Calculated properties

formula & space group & system & method & remark & result \\
\hline
Heusler CuAuZn2 & Fm-3m & r2SCAN structure & HSE06 + Boltzmann transport with a constant mean free path & the same calculation in r2SCAN missed its lab check; the lattice has imaginary phonons at 295 K in one or more functionals & apparent carrier density from the size of the mean Hall coefficient at 295 K 12.2 ×10²² cm⁻³; Hall mobility at 295 K per nm of mean free path 0.634 cm²/(V s) \\
CuAu-type NbIr & - & relaxed using the r2SCAN functional & LAK + Boltzmann transport with a constant mean free path & the same calculation in r2SCAN missed its lab check; the lattice has imaginary phonons at 295 K in one or more functionals & apparent carrier density from the size of the mean Hall coefficient at 295 K 8.66 ×10²² cm⁻³; Hall mobility at 295 K per nm of mean free path 1.21 cm²/(V s) \\
La2CCl & R-3m & r2SCAN structure & PBEsol + Boltzmann transport with a constant mean free path & the same calculation in r2SCAN missed its lab check; so anisotropic that a polycrystal's value can lie far from the mean & apparent carrier density from the size of the mean Hall coefficient at 295 K 1.78 ×10²² cm⁻³; Hall mobility at 295 K per nm of mean free path 1.63 cm²/(V s) \\
Zr$_5$Sn$_3$P & P6$_3$/mcm & relaxed using the r2SCAN functional & r2SCAN + Boltzmann transport with a constant mean free path & this method missed its lab check & apparent carrier density from the size of the mean Hall coefficient at 295 K 0.945 ×10²² cm⁻³; Hall mobility at 295 K per nm of mean free path 2.66 cm²/(V s) \\
CsHg$_2$ & Imma & crystal structure from r²SCAN, cell edges a, b, c in order of increasing length & LAK + Boltzmann transport with a constant mean free path & the same calculation in r2SCAN missed its lab check & apparent carrier density from the size of the mean Hall coefficient at 295 K 2.67 ×10²² cm⁻³; Hall mobility at 295 K per nm of mean free path 0.835 cm²/(V s) \\
Y$_3$GaC & Pm$\bar{3}$m & relaxed using the r2SCAN functional & PBEsol + Boltzmann transport with a constant mean free path & the same calculation in r2SCAN missed its lab check; its Fermi surface is small, so slight doping could change this greatly & apparent carrier density from the size of the mean Hall coefficient at 295 K 0.0727 ×10²² cm⁻³; Hall mobility at 295 K per nm of mean free path 3.42 cm²/(V s) \\
elemental gallium & Cmce & crystal structure from r2SCAN, cell edges a, c, b in order of increasing length & LAK + Boltzmann transport with a constant mean free path & the same calculation in r2SCAN missed its lab check; so anisotropic that a polycrystal's value can lie far from the mean & apparent carrier density from the size of the mean Hall coefficient at 295 K 4.01 ×10²² cm⁻³; Hall mobility at 295 K per nm of mean free path 0.716 cm²/(V s) \\
CsCl-type LuPd & Pm$\bar{3}$m & relaxed using the r2SCAN functional & PBEsol + Boltzmann transport with a constant mean free path & the same calculation in r2SCAN missed its lab check & apparent carrier density from the size of the mean Hall coefficient at 295 K 7.89 ×10²² cm⁻³; Hall mobility at 295 K per nm of mean free path 0.939 cm²/(V s) \\
Zr$_2$SbP & P6$_3$/mmc & relaxed using the r2SCAN functional & PBEsol + Boltzmann transport with a constant mean free path & the same calculation in r2SCAN missed its lab check & apparent carrier density from the size of the mean Hall coefficient at 295 K 0.587 ×10²² cm⁻³; Hall mobility at 295 K per nm of mean free path 2.71 cm²/(V s) \\
CaRh$_2$Ge$_2$ & I4/mmm & relaxed using the r2SCAN functional & LAK + Boltzmann transport with a constant mean free path & the same calculation in r2SCAN missed its lab check; the mean Hall coefficient's sign depends on the scattering that is assumed & apparent carrier density from the size of the mean Hall coefficient at 295 K 14.5 ×10²² cm⁻³; Hall mobility at 295 K per nm of mean free path 0.234 cm²/(V s) \\
CaPdPb & P$\bar{6}$2m & relaxed using the r2SCAN functional & PBEsol + Boltzmann transport with a constant mean free path & the same calculation in r2SCAN missed its lab check & apparent carrier density from the size of the mean Hall coefficient at 295 K 1.69 ×10²² cm⁻³; Hall mobility at 295 K per nm of mean free path 1.84 cm²/(V s) \\
full-Heusler YPd$_2$Pb & - & relaxed using the r2SCAN functional & r2SCAN + Boltzmann transport with a constant mean free path & this method missed its lab check; the lattice has imaginary phonons at 295 K in one or more functionals & apparent carrier density from the size of the mean Hall coefficient at 295 K 2.30 ×10²² cm⁻³; Hall mobility at 295 K per nm of mean free path 2.05 cm²/(V s) \\
RbAu$_4$In$_6$ & P$\bar{6}$m2 & relaxed using the r2SCAN functional & HSE06 + Boltzmann transport with a constant mean free path & the same calculation in r2SCAN missed its lab check & apparent carrier density from the size of the mean Hall coefficient at 295 K 1.59 ×10²² cm⁻³; Hall mobility at 295 K per nm of mean free path 2.25 cm²/(V s) \\
hexagonal PtPb & - & relaxed using the r2SCAN functional & HSE06 + Boltzmann transport with a constant mean free path & the same calculation in r2SCAN missed its lab check; the mean Hall coefficient's sign depends on the scattering that is assumed & apparent carrier density from the size of the mean Hall coefficient at 295 K 32.4 ×10²² cm⁻³; Hall mobility at 295 K per nm of mean free path 0.184 cm²/(V s) \\
fluorite-type lanthanum dihydride & Fm$\bar{3}$m & relaxed using the r2SCAN functional & HSE06 + Boltzmann transport with a constant mean free path & the same calculation in r2SCAN missed its lab check & apparent carrier density from the size of the mean Hall coefficient at 295 K 79.7 ×10²² cm⁻³; Hall mobility at 295 K per nm of mean free path 0.0447 cm²/(V s) \\
Zr$_4$NiP & P4/mcc & relaxed using the r2SCAN functional & r2SCAN with spin–orbit coupling + Boltzmann transport with a constant mean free path & the same calculation in r2SCAN missed its lab check & apparent carrier density from the size of the mean Hall coefficient at 295 K 4.33 ×10²² cm⁻³; Hall mobility at 295 K per nm of mean free path 0.782 cm²/(V s) \\
Li$_2$ZnGe & P6$_3$/mmc & relaxed using the r2SCAN functional & r2SCAN with spin–orbit coupling + Boltzmann transport with a constant mean free path & the same calculation in r2SCAN missed its lab check; so anisotropic that a polycrystal's value can lie far from the mean & apparent carrier density from the size of the mean Hall coefficient at 295 K 0.884 ×10²² cm⁻³; Hall mobility at 295 K per nm of mean free path 1.37 cm²/(V s) \\
ZrIrSn & P$\bar{6}$2m & relaxed using the r2SCAN functional & PBEsol + Boltzmann transport with a constant mean free path & the same calculation in r2SCAN missed its lab check; so anisotropic that a polycrystal's value can lie far from the mean; numerically unsure, as it hardly conducts in one direction & apparent carrier density from the size of the mean Hall coefficient at 295 K 0.134 ×10²² cm⁻³ \\
PbNbS$_2$ & P6$_3$/mmc & relaxed using the r2SCAN functional & r2SCAN + Boltzmann transport with a constant mean free path & this method missed its lab check; so anisotropic that a polycrystal's value can lie far from the mean & apparent carrier density from the size of the mean Hall coefficient at 295 K 0.629 ×10²² cm⁻³; Hall mobility at 295 K per nm of mean free path 4.21 cm²/(V s) \\
Li2Ca2Ta3O10 & I4/mmm & r2SCAN structure & PBEsol + Boltzmann transport with a constant mean free path & the same calculation in r2SCAN missed its lab check; so anisotropic that a polycrystal's value can lie far from the mean; numerically unsure, as it hardly conducts in one direction & apparent carrier density from the size of the mean Hall coefficient at 295 K 0.255 ×10²² cm⁻³ \\
Ta$_6$Ga$_5$ & P6$_3$/mmc & relaxed using the r2SCAN functional & HSE06 + Boltzmann transport with a constant mean free path & the same calculation in r2SCAN missed its lab check & apparent carrier density from the size of the mean Hall coefficient at 295 K 0.905 ×10²² cm⁻³; Hall mobility at 295 K per nm of mean free path 3.17 cm²/(V s) \\
LuIrSn & P$\bar{6}$2m & relaxed using the r2SCAN functional & LAK + Boltzmann transport with a constant mean free path & the same calculation in r2SCAN missed its lab check; so anisotropic that a polycrystal's value can lie far from the mean & apparent carrier density from the size of the mean Hall coefficient at 295 K 1.52 ×10²² cm⁻³; Hall mobility at 295 K per nm of mean free path 2.46 cm²/(V s) \\
ZrNiGa & P$\bar{6}$2m & relaxed using the r2SCAN functional & HSE06 + Boltzmann transport with a constant mean free path & the same calculation in r2SCAN missed its lab check; so anisotropic that a polycrystal's value can lie far from the mean; numerically unsure, as it hardly conducts in one direction & apparent carrier density from the size of the mean Hall coefficient at 295 K 0.390 ×10²² cm⁻³ \\
BaAu$_2$ & P6/mmm & relaxed using the r2SCAN functional & r2SCAN with spin–orbit coupling + Boltzmann transport with a constant mean free path & the same calculation in r2SCAN missed its lab check & apparent carrier density from the size of the mean Hall coefficient at 295 K 0.733 ×10²² cm⁻³; Hall mobility at 295 K per nm of mean free path 3.58 cm²/(V s) \\
Rb5Cd2Tl11 & Amm2 & r2SCAN structure, axes a < c < b & r2SCAN + Boltzmann transport with a constant mean free path & this method missed its lab check; may not be converged; so anisotropic that a polycrystal's value can lie far from the mean; numerically unsure, as it hardly conducts in one direction & apparent carrier density from the size of the mean Hall coefficient at 295 K 0.0712 ×10²² cm⁻³ \\
C40 niobium digermanide & - & relaxed using the r2SCAN functional & HSE06 + Boltzmann transport with a constant mean free path & the same calculation in r2SCAN missed its lab check & apparent carrier density from the size of the mean Hall coefficient at 295 K 2.58 ×10²² cm⁻³; Hall mobility at 295 K per nm of mean free path 1.35 cm²/(V s) \\
Pd$_2$In$_3$ & P$\bar{3}$m1 & relaxed using the r2SCAN functional & r2SCAN + Boltzmann transport with a constant mean free path & this method missed its lab check & apparent carrier density from the size of the mean Hall coefficient at 295 K 2.56 ×10²² cm⁻³; Hall mobility at 295 K per nm of mean free path 1.65 cm²/(V s) \\
YNiGa2 & Cmcm & r2SCAN structure, axes a < c < b & LAK + Boltzmann transport with a constant mean free path & the same calculation in r2SCAN missed its lab check; so anisotropic that a polycrystal's value can lie far from the mean & apparent carrier density from the size of the mean Hall coefficient at 295 K 2.56 ×10²² cm⁻³; Hall mobility at 295 K per nm of mean free path 1.39 cm²/(V s) \\
CaPt$_2$ & P6$_3$/mmc & relaxed using the r2SCAN functional & r2SCAN + Boltzmann transport with a constant mean free path & this method missed its lab check & apparent carrier density from the size of the mean Hall coefficient at 295 K 1.42 ×10²² cm⁻³; Hall mobility at 295 K per nm of mean free path 2.08 cm²/(V s) \\
Fe3C-type Pt$_3$Si & - & after r2SCAN structural relaxation, unit cell with c < a < b & r2SCAN with spin–orbit coupling + Boltzmann transport with a constant mean free path & the same calculation in r2SCAN missed its lab check & apparent carrier density from the size of the mean Hall coefficient at 295 K 1.44 ×10²² cm⁻³; Hall mobility at 295 K per nm of mean free path 1.16 cm²/(V s) \\
Y$_2$CoGa$_8$ & P4/mmm & relaxed using the r2SCAN functional & HSE06 + Boltzmann transport with a constant mean free path & the same calculation in r2SCAN missed its lab check; so anisotropic that a polycrystal's value can lie far from the mean & apparent carrier density from the size of the mean Hall coefficient at 295 K 1.97 ×10²² cm⁻³; Hall mobility at 295 K per nm of mean free path 2.21 cm²/(V s) \\
Li$_4$Ba$_3$Sb$_4$ & Immm & crystal structure from r²SCAN, cell edges a, b, c in order of increasing length & r2SCAN with spin–orbit coupling + Boltzmann transport with a constant mean free path & the same calculation in r2SCAN missed its lab check; without dispersion, so weakly bound layers or chains may lie too far apart; its Fermi surface is small, so slight doping could change this greatly; it has a gap, or nearly one, in some functional, so may be no metal; so anisotropic that a polycrystal's value can lie far from the mean & apparent carrier density from the size of the mean Hall coefficient at 295 K 0.0155 ×10²² cm⁻³; Hall mobility at 295 K per nm of mean free path 12.9 cm²/(V s) \\